lithium titanium nitride LiTiN3 (C2/m, no. 12), element: N by r2SCAN, with a core hole -> average N 1s binding energy (core-hole method) 397.36 eV, largest N 1s core-level shift between any two sites 7.52 eV